## MoO2Te (No. 2), temp. 600 K
r2SCAN+U results
remark: metallic, and in good metals electrons carry most of the heat; the lattice part leaves out scattering by electrons, so may be too high
grain-interior phonon thermal conductivity parallel to a at 100 nm grain size: 3.1 W m⁻¹ K⁻¹
lattice thermal conductivity κ_L of an individual 100 nm crystallite along the b axis: 3.2 W m⁻¹ K⁻¹
intragrain lattice thermal conductivity along c for a grain size of 100 nm: 2.4 W m⁻¹ K⁻¹

## Ga3PSe3 (Pmn21)
r²SCAN results
specific heat at constant volume at 298 K: 0.337 J g⁻¹ K⁻¹

## ordered HfSe0.5S1.5 (No. 164)
r2SCAN+rVV10 and r2SCAN results
effective LO phonon energy ħω_LO: 32 meV

## ThTi2O6 (No. 12), temp. 300 K
r²SCAN results
phonon frequency at which cumulative κ_lat reaches 50% of the total: 46 cm⁻¹
phonon frequency at which cumulative κ_lat reaches 90% of the total: 341 cm⁻¹

## CuAu-ordered CuAlSe2, temp. 300 K
r2SCAN+rVV10 results
κ_L along a: 2.6 W m⁻¹ K⁻¹
κ_L,b: 2.6 W m⁻¹ K⁻¹
c-axis lattice thermal conductivity: 0.70 W m⁻¹ K⁻¹

## ordered Cd0.5Zn0.5Te (No. 115), free carriers (electrons)
PBEsol on HSE06 bands + spin-orbit coupling results
300 K effective mass for conductivity in the a direction: 0.11 m0
transport effective mass in the c direction at room temperature: 0.13 m0

## Cu2HfTe3 (C2/m), at 600 K
r²SCAN results
frequency at 50% cumulative lattice thermal conductivity for 100 nm grains: 34 cm⁻¹
frequency at 90% cumulative lattice thermal conductivity for 100 nm grains: 68 cm⁻¹

## Ga7Te10 (No. 155), temp. 600 K
r2SCAN+rVV10 results
grain-interior phonon thermal conductivity parallel to a at 100 nm grain size: 0.35 W m⁻¹ K⁻¹
lattice thermal conductivity κ_L of an individual 100 nm crystallite along the b axis: 0.35 W m⁻¹ K⁻¹
intragrain lattice thermal conductivity along c for a grain size of 100 nm: 0.59 W m⁻¹ K⁻¹